MgTe [Fm-3m]; r2SCAN meta-GGA; G-modulus: 34 GPa; tensile modulus: 83 GPa
ScBr₂Cl [#12]; r2SCAN+D4; formation energy from the elements: -2.11 eV per atom